First-principles data

Compound	System	Functional	Remark	Result
the reaction SiI3* → SiI2* + I* on Si/Ti-terminated Ti5Si3(0001)	-	rev-vdW-DF2	this method missed its lab check; the program warned about an electronic state; the barrier may be far too high, as the path may not begin at the reactant's lowest pose; no saddle, as the path falls straight to the products; further bonds break past the saddle	proposed-path barrier height above the adsorbed initial state 0.32 eV
dissociation of Al(C2H5)3* into Al(C2H5)2* and C2H5* on the Al-terminated RuAl(100) slab precovered by PF3 at 1.9 per nm²	surface cell area 1.07 nm²	RPBE//rev-vdW-DF2	an adsorbed state may be short-lived; no saddle, and the path may rise further	proposed-path barrier height above the adsorbed initial state 0.50 eV
transformation of surface-bound Hf(NH)F2 into surface-bound Hf(HF)NF on the hafnium/nitrogen-terminated (100) face of HfN	-	RPBE//rev-vdW-DF2	probably too high; no saddle, and the path may rise further; the top lies below the separated reactants or products	proposed-path barrier height above the adsorbed initial state 2.66 eV
reaction AlH3(N(CH3)3)* → AlH3* + N(CH3)3* on Al/Rh-terminated RhAl(110) precovered with 3.0 PF3 per nm²	surface cell area 1.01 nm²	rev-vdW-DF2	this method missed its lab check on clean surfaces' barriers; no saddle, and the path may rise further	proposed-path barrier height above the adsorbed initial state 1.29 eV; barrier along the proposed path, relative to the gas-phase reactant -1.74 eV